First-principles data

With a collision-limit estimate on CCSD(T)//PBE0-D3(BJ), we obtain for the gas-phase reaction Fe(CO)4(NMe3) → Fe(CO)3(NMe3) + CO (remark: not checked against measurements; a ground state's spin is unsure; a large T1 diagnostic; the program warned about an electronic state) an upper bound on log10(k∞/s⁻¹) at 200 °C of 5.2, an upper bound on log10(k∞/s⁻¹) at 300 °C of 7.7 and an upper bound on log10(k∞/s⁻¹) at 400 °C of 9.4.
Calculations on the gas-phase reaction WOCl4(PMe3) → WOCl4 + PMe3 with a collision-limit estimate on CCSD(T)//PBE0-D3(BJ) (remark: not checked against measurements) yield an upper bound on log10(k∞/s⁻¹) at 200 °C of 6.7, an upper bound on log10(k∞/s⁻¹) at 300 °C of 8.7 and an upper bound on log10(k∞/s⁻¹) at 400 °C of 10.1.
Calculations on the gas-phase reaction Si(SiH3)Cl3 → Si(SiH3)Cl2 + Cl with a collision-limit estimate on ωB97M-V//PBE0-D3(BJ) (remark: not checked against measurements) yield an upper bound on log10(k∞/s⁻¹) at 200 °C of -32.3, an upper bound on log10(k∞/s⁻¹) at 300 °C of -23.6 and an upper bound on log10(k∞/s⁻¹) at 400 °C of -17.5.
With a collision-limit estimate on ωB97M-V//PBE0-D3(BJ), we obtain for the gas-phase reaction Zn(NMe2) → Zn + NMe2 (remark: not checked against measurements) an upper bound on log10(k∞/s⁻¹) at 200 °C of 11.7, an upper bound on log10(k∞/s⁻¹) at 300 °C of 12.4 and an upper bound on log10(k∞/s⁻¹) at 400 °C of 12.8.
With a collision-limit estimate on PBE0-D3(BJ), we obtain for the gas-phase reaction GeH3(OEt) → GeH3 + OEt (remark: not checked against measurements) an upper bound on log10(k∞/s⁻¹) at 200 °C of -18.7, an upper bound on log10(k∞/s⁻¹) at 300 °C of -12.1 and an upper bound on log10(k∞/s⁻¹) at 400 °C of -7.5.
With a collision-limit estimate on ωB97M-V//PBE0-D3(BJ), we obtain for the gas-phase reaction Al(guan)3 → Al(guan)2 + guan (guan: N,N'-diisopropyl-2-dimethylamidoguanidinato) (remark: not checked against measurements) an upper bound on log10(k∞/s⁻¹) at 200 °C of -28.1, an upper bound on log10(k∞/s⁻¹) at 300 °C of -19.2 and an upper bound on log10(k∞/s⁻¹) at 400 °C of -13.0.
Calculations on the gas-phase reaction Ti(NMe2) → Ti + NMe2 with a collision-limit estimate on PBE0-D3(BJ) (remark: not checked against measurements; a ground state's spin is unsure) yield an upper bound on log10(k∞/s⁻¹) at 200 °C of -16.6, an upper bound on log10(k∞/s⁻¹) at 300 °C of -10.7 and an upper bound on log10(k∞/s⁻¹) at 400 °C of -6.7.
With a collision-limit estimate on r²SCAN-D4//PBE0-D3(BJ), we obtain for the gas-phase reaction BEtCl2 → BEtCl + Cl (remark: not checked against measurements) an upper bound on log10(k∞/s⁻¹) at 200 °C of -37.4, an upper bound on log10(k∞/s⁻¹) at 300 °C of -27.9 and an upper bound on log10(k∞/s⁻¹) at 400 °C of -21.2.
Calculations on the gas-phase reaction P(OH) → P + OH with a collision-limit estimate on CCSD(T)//PBE0-D3(BJ) (remark: not checked against measurements) yield an upper bound on log10(k∞/s⁻¹) at 200 °C of -23.2, an upper bound on log10(k∞/s⁻¹) at 300 °C of -16.5 and an upper bound on log10(k∞/s⁻¹) at 400 °C of -11.7.
With a collision-limit estimate on ωB97M(2)//PBE0-D3(BJ), we obtain for the gas-phase reaction MnCp(CO)2(PMe3) → MnCp(CO)(PMe3) + CO (remark: not checked against measurements; far from the other functionals) an upper bound on log10(k∞/s⁻¹) at 200 °C of -15.6, an upper bound on log10(k∞/s⁻¹) at 300 °C of -9.5 and an upper bound on log10(k∞/s⁻¹) at 400 °C of -5.1.
With a collision-limit estimate on ωB97M-V//PBE0-D3(BJ), we obtain for the gas-phase reaction SnMe3(NCO) → SnMe3 + NCO (remark: not checked against measurements) an upper bound on log10(k∞/s⁻¹) at 200 °C of -27.0, an upper bound on log10(k∞/s⁻¹) at 300 °C of -19.1 and an upper bound on log10(k∞/s⁻¹) at 400 °C of -13.6.
Calculations on the gas-phase reaction Pt(CO)3(NMe3) → Pt(CO)2(NMe3) + CO with a collision-limit estimate on ωB97M(2)//PBE0-D3(BJ) (remark: not checked against measurements) yield an upper bound on log10(k∞/s⁻¹) at 200 °C of 11.4 and an upper bound on log10(k∞/s⁻¹) at 300 °C of 12.6.
With a collision-limit estimate on r²SCAN-D4//PBE0-D3(BJ), we obtain for the gas-phase reaction ZrEt3 → ZrEt2 + Et (remark: not checked against measurements; a ground state's spin is unsure) an upper bound on log10(k∞/s⁻¹) at 200 °C of -8.9, an upper bound on log10(k∞/s⁻¹) at 300 °C of -4.1 and an upper bound on log10(k∞/s⁻¹) at 400 °C of -0.8.
Calculations on the gas-phase reaction Ga(OMe)3 → Ga(OMe)2 + OMe with a collision-limit estimate on ωB97M(2)//PBE0-D3(BJ) (remark: not checked against measurements) yield an upper bound on log10(k∞/s⁻¹) at 200 °C of -21.5, an upper bound on log10(k∞/s⁻¹) at 300 °C of -14.4 and an upper bound on log10(k∞/s⁻¹) at 400 °C of -9.5.
With a collision-limit estimate on CCSD(T)//PBE0-D3(BJ), we obtain for the gas-phase reaction NbBr → Nb + Br (remark: not checked against measurements; spin-orbit coupling is treated only roughly) an upper bound on log10(k∞/s⁻¹) at 200 °C of -26.8, an upper bound on log10(k∞/s⁻¹) at 300 °C of -19.6 and an upper bound on log10(k∞/s⁻¹) at 400 °C of -14.5.
Calculations on the gas-phase reaction Sb(iPr)3 → Sb(iPr)2 + iPr with a collision-limit estimate on CCSD(T)//PBE0-D3(BJ) (remark: not checked against measurements) yield an upper bound on log10(k∞/s⁻¹) at 200 °C of -4.4, an upper bound on log10(k∞/s⁻¹) at 300 °C of -0.1 and an upper bound on log10(k∞/s⁻¹) at 400 °C of 2.9.
With a collision-limit estimate on PBE0-D3(BJ), we obtain for the gas-phase reaction SbCl2(SH) → SbCl2 + SH (remark: not checked against measurements) an upper bound on log10(k∞/s⁻¹) at 200 °C of -10.6, an upper bound on log10(k∞/s⁻¹) at 300 °C of -5.7 and an upper bound on log10(k∞/s⁻¹) at 400 °C of -2.3.
With a collision-limit estimate on ωB97M-V//PBE0-D3(BJ), we obtain for the gas-phase reaction SbPhCl2 → SbCl2 + Ph (remark: not checked against measurements) an upper bound on log10(k∞/s⁻¹) at 200 °C of -12.2, an upper bound on log10(k∞/s⁻¹) at 300 °C of -6.7 and an upper bound on log10(k∞/s⁻¹) at 400 °C of -2.8.
With a collision-limit estimate on ωB97M(2)//PBE0-D3(BJ), we obtain for the gas-phase reaction SnCl2(OMe2) → SnCl2 + Me2O (remark: not checked against measurements) an upper bound on log10(k∞/s⁻¹) at 200 °C of 9.5, an upper bound on log10(k∞/s⁻¹) at 300 °C of 10.9 and an upper bound on log10(k∞/s⁻¹) at 400 °C of 11.9.
With a collision-limit estimate on r²SCAN-D4//PBE0-D3(BJ), we obtain for the gas-phase reaction HfH2 → HfH + H (remark: not checked against measurements; spin-orbit coupling is treated only roughly) an upper bound on log10(k∞/s⁻¹) at 200 °C of -17.5, an upper bound on log10(k∞/s⁻¹) at 300 °C of -11.7 and an upper bound on log10(k∞/s⁻¹) at 400 °C of -7.6.
With a collision-limit estimate on ωB97M-V//PBE0-D3(BJ), we obtain for the gas-phase reaction AlMeCl2(NHMe2) → AlMeCl2 + HNMe2 (remark: not checked against measurements) an upper bound on log10(k∞/s⁻¹) at 200 °C of 1.5, an upper bound on log10(k∞/s⁻¹) at 300 °C of 4.5 and an upper bound on log10(k∞/s⁻¹) at 400 °C of 6.5.
With a collision-limit estimate on ωB97M(2)//PBE0-D3(BJ), we obtain for the gas-phase reaction [Sc(SiH3)3]2 → 2 Sc(SiH3)3 (remark: not checked against measurements) an upper bound on log10(k∞/s⁻¹) at 200 °C of -16.8, an upper bound on log10(k∞/s⁻¹) at 300 °C of -9.8 and an upper bound on log10(k∞/s⁻¹) at 400 °C of -5.0.
Calculations on the gas-phase reaction SiMe3(iPr-amd) → SiMe3 + iPr-amd (iPr-amd: N,N'-diisopropylacetamidinato) with a collision-limit estimate on CCSD(T)//PBE0-D3(BJ) (remark: not checked against measurements) yield an upper bound on log10(k∞/s⁻¹) at 200 °C of -21.8, an upper bound on log10(k∞/s⁻¹) at 300 °C of -14.3 and an upper bound on log10(k∞/s⁻¹) at 400 °C of -9.1.
Calculations on the gas-phase reaction ZnMe(NEtMe) → Zn(NEtMe) + Me with a collision-limit estimate on ωB97M(2)//PBE0-D3(BJ) (remark: not checked against measurements) yield an upper bound on log10(k∞/s⁻¹) at 200 °C of -17.8, an upper bound on log10(k∞/s⁻¹) at 300 °C of -11.5 and an upper bound on log10(k∞/s⁻¹) at 400 °C of -7.0.
Calculations on the gas-phase reaction BiF2 → BiF + F with a collision-limit estimate on PBE0-D3(BJ) (remark: not checked against measurements; spin-orbit coupling is treated only roughly) yield an upper bound on log10(k∞/s⁻¹) at 200 °C of -23.8, an upper bound on log10(k∞/s⁻¹) at 300 °C of -16.9 and an upper bound on log10(k∞/s⁻¹) at 400 °C of -12.1.
With a collision-limit estimate on PBE0-D3(BJ), we obtain for the gas-phase reaction YCp3(OH2) → YCp3 + H2O (remark: not checked against measurements) an upper bound on log10(k∞/s⁻¹) at 200 °C of 10.9, an upper bound on log10(k∞/s⁻¹) at 300 °C of 11.8 and an upper bound on log10(k∞/s⁻¹) at 400 °C of 12.3.
Calculations on the gas-phase reaction Ga(NMe2)2(OH) → Ga(NMe2)2 + OH with a collision-limit estimate on PBE0-D3(BJ) (remark: not checked against measurements) yield an upper bound on log10(k∞/s⁻¹) at 200 °C of -28.5, an upper bound on log10(k∞/s⁻¹) at 300 °C of -20.4 and an upper bound on log10(k∞/s⁻¹) at 400 °C of -14.8.
Calculations on the gas-phase reaction FeCpMe(CO)2 → FeCpMe(CO) + CO with a collision-limit estimate on CCSD(T)//PBE0-D3(BJ) (remark: not checked against measurements; a large T1 diagnostic) yield an upper bound on log10(k∞/s⁻¹) at 200 °C of 0.7, an upper bound on log10(k∞/s⁻¹) at 300 °C of 4.0 and an upper bound on log10(k∞/s⁻¹) at 400 °C of 6.2.
With a collision-limit estimate on CCSD(T)//PBE0-D3(BJ), we obtain for the gas-phase reaction GeMe3(hmds) → GeMe3 + hmds (hmds: bis(trimethylsilyl)amido) (remark: not checked against measurements) an upper bound on log10(k∞/s⁻¹) at 200 °C of -21.7, an upper bound on log10(k∞/s⁻¹) at 300 °C of -14.2 and an upper bound on log10(k∞/s⁻¹) at 400 °C of -8.9.
Calculations on the gas-phase reaction YCl2(OEt) → YCl2 + OEt with a collision-limit estimate on r²SCAN-D4//PBE0-D3(BJ) (remark: not checked against measurements) yield an upper bound on log10(k∞/s⁻¹) at 200 °C of -32.9, an upper bound on log10(k∞/s⁻¹) at 300 °C of -23.8 and an upper bound on log10(k∞/s⁻¹) at 400 °C of -17.4.
With a collision-limit estimate on PBE0-D3(BJ), we obtain for the gas-phase reaction [Zr(OEt)4]2 → 2 Zr(OEt)4 (remark: not checked against measurements) an upper bound on log10(k∞/s⁻¹) at 200 °C of 6.2, an upper bound on log10(k∞/s⁻¹) at 300 °C of 8.9 and an upper bound on log10(k∞/s⁻¹) at 400 °C of 10.7.
With a collision-limit estimate on ωB97M-V//PBE0-D3(BJ), we obtain for the gas-phase reaction Fe(CO)4(NCMe) → Fe(CO)4 + MeCN (NCMe: acetonitrile) (remark: not checked against measurements; unsure, as CCSD(T) disagrees; a ground state's spin is unsure) an upper bound on log10(k∞/s⁻¹) at 200 °C of 9.9, an upper bound on log10(k∞/s⁻¹) at 300 °C of 11.5 and an upper bound on log10(k∞/s⁻¹) at 400 °C of 12.6.